CuAl3As2Te2 (P-4m2) by MACE-MPA-0 (machine-learned potential) → volume 26 A^3/atom